1. amorphous SiO₂ slab bearing 4.1 OH per square nanometer of surface, band of the C-C stretch of CH bonded to two C and Hf (the lower in wavenumber of 2 such; one mode per cell) at the reacting site before the step O-H* + O-Hf(C5H5)(NMe2)2* → (O)2Hf(C5H5)(NMe2)* + HNMe2 (earlier: HfCp(NMe2)3 binds at O-H and loses NMe2 as HNMe2), 1.5 nm² per periodic cell: GGA-PBEsol (remark: not checked against measurements; one small patch, and a learned potential made the glass) IR intensity per cell with the field normal to the surface 0.4 km/mol